DFT results

r²SCAN run on La₃Ni₂N₃P₂(100) surface [I4/mmm, No. 139], 5.7 Å film finished: D(E) averaged from about 0.2 eV below to about 0.2 eV above E_F = 0.510 states/eV per atom
DFT-LDA run on AgCuAl(100) surface [I4mm, No. 107], 6.3 Å film finished: D(E) averaged from about 0.2 eV below to about 0.2 eV above E_F = 0.411 states/eV per atom
HSE run on NiCu5 [P-3m1], (11-20) surface, 6.3 Å film finished: D(E) averaged from about 0.2 eV below to about 0.2 eV above E_F = 0.214 states/eV per atom, spin polarization near E_F = -2.98 %, max. atomic spin moment m_s = 0.979 Bohr magnetons
TASK run on In₂SSeTe [Cm, No. 8], two-dimensional (2D) nanosheet, 3 layers finished: D(E) averaged from about 0.2 eV below to about 0.2 eV above E_F = 0.053 states/eV per atom
GGA-PBEsol run on SrTiIr(100) surface [P4/nmm, No. 129], 10.7 Å film finished: D(E) averaged from about 0.2 eV below to about 0.2 eV above E_F = 1.179 states/eV per atom
r²SCAN run on Nb₂W₆Mo₃(100) surface [C2/m, No. 12], 14.2 Å film finished: D(E) averaged from about 0.2 eV below to about 0.2 eV above E_F = 0.582 states/eV per atom
GGA-PBEsol run on PtNiCu₃(110) surface [Imm2, No. 44], 8.4 Å film finished: D(E) averaged from about 0.2 eV below to about 0.2 eV above E_F = 0.771 states/eV per atom
r²SCAN run on PtFeO₂(112̄0) surface [R3̄m, No. 166], 8.3 Å film (remark: doubtful) finished: D(E) averaged from about 0.2 eV below to about 0.2 eV above E_F = 0.498 states/eV per atom
r²SCAN run on Ir₄Ni(0001) surface [R3̄m, No. 166], 10.7 Å film finished: D(E) averaged from about 0.2 eV below to about 0.2 eV above E_F = 1.496 states/eV per atom
r²SCAN run on Fe2Ni3Cu [P4/mmm], (110) surface, 5.3 Å film finished: D(E) averaged from about 0.2 eV below to about 0.2 eV above E_F = 0.814 states/eV per atom, max. atomic spin moment m_s = 3.269 Bohr magnetons
rMS-RPBEl run on Ag5Al3, (100) film, about 9 Å thick ({103} on the underlying tetragonal axes), with Cu for the outermost Ag finished: D(E) averaged from about 0.2 eV below to about 0.2 eV above E_F = 0.321 states/eV per atom
GGA-PBEsol run on RuRh4 [R-3m], (10-11) surface, 9.2 Å film finished: D(E) averaged from about 0.2 eV below to about 0.2 eV above E_F = 1.411 states/eV per atom
r²SCAN run on NiTeS₂ [R3̄m, No. 166] finished: D(E) averaged from about 0.2 eV below to about 0.2 eV above E_F = 0.724 states/eV per atom, Fermi velocity averaged over the Fermi surface = 5.022 10⁵ m/s
HSE run on MgNi₂P₂(100) surface [I4/mmm, No. 139], 11.5 Å film finished: D(E) averaged from about 0.2 eV below to about 0.2 eV above E_F = 0.291 states/eV per atom
mBEEF run on HfTa₂Al₂, film with its surfaces parallel to the (100) planes, about 11 Å thick (on the ordered crystal's own axes), with Ga for the outermost Al finished: D(E) averaged from about 0.2 eV below to about 0.2 eV above E_F = 0.872 states/eV per atom
HSE run on MoPd₂Ge₃(110) surface [Pmc2₁, No. 26], 10.0 Å film finished: D(E) averaged from about 0.2 eV below to about 0.2 eV above E_F = 0.328 states/eV per atom
HSE run on IrNiSn4 [P4/mmm], (101) surface, 7.2 Å film (remark: doubtful) finished: D(E) averaged from about 0.2 eV below to about 0.2 eV above E_F = 0.307 states/eV per atom
HSE run on YWC₂(110) surface [Pnma, No. 62], 4.3 Å film finished: D(E) averaged from about 0.2 eV below to about 0.2 eV above E_F = 0.186 states/eV per atom
HSE run on Mg₃La₂Pd₂(100) surface [C2/m, No. 12], 9.6 Å film finished: D(E) averaged from about 0.2 eV below to about 0.2 eV above E_F = 0.555 states/eV per atom
r²SCAN run on Ru₂Co₃, film with its surfaces parallel to the (100) planes, about 11 Å thick ({211} on the underlying cubic axes), with Fe for the outermost Ru finished: D(E) averaged from about 0.2 eV below to about 0.2 eV above E_F = 0.997 states/eV per atom, spin polarization near E_F = -20.52 %, max. atomic spin moment m_s = 3.127 Bohr magnetons
rev-vdW-DF2 run on Rh₃GeBi₂(100) surface [Cmc2₁, No. 36], 11.6 Å film finished: D(E) averaged from about 0.2 eV below to about 0.2 eV above E_F = 0.686 states/eV per atom
r²SCAN run on Ti₅RhCo₄(110) surface [P4/mmm, No. 123], 8.3 Å film (remark: doubtful) finished: D(E) averaged from about 0.2 eV below to about 0.2 eV above E_F = 0.614 states/eV per atom, spin polarization near E_F = 30.06 %, max. atomic spin moment m_s = 1.357 Bohr magnetons
r²SCAN run on MgCuS₂ [P3m1, No. 156] finished: D(E) averaged from about 0.2 eV below to about 0.2 eV above E_F = 0.630 states/eV per atom, Fermi velocity averaged over the Fermi surface = 2.947 10⁵ m/s
GGA-PBEsol run on nickel selenide, film with its surfaces parallel to the (110) planes, about 9 Å thick, with S for the outermost Se finished: D(E) averaged from about 0.2 eV below to about 0.2 eV above E_F = 0.909 states/eV per atom